BaBiAsB2O7 (R3) by MS-PBEl (remark: doubtful: the cell and its end members may not have kept one structure) → BaAs2B2O7–BaBi2B2O7 mixing energy (R32 endmembers as reference) -0.797 meV atom⁻¹